First-principles data

r²SCAN run on HfIrCoIn in F-43m, No. 216, (110) surface, 9.0 Å thick layer finished: total magnetic moment per atom = 0.27 μB per atom
CHGNet 0.3.0 (machine-learned potential) run on AuCu3-type YSn3 in Pm-3m, (111) surface, 5.4 Å film finished: surface formation energy = 0.34 J m-2